DFT results

compound, symmetry, system, method, longitudinal elastic constant normal to the plane [GPa]
AlN, P63mc, "decohesion between adjacent (11-22) planes, wurtzite, corrugated cut with the two sides interlocking by 0.31 Å, Al-terminated on one side and N-terminated on the other", r²SCAN, 387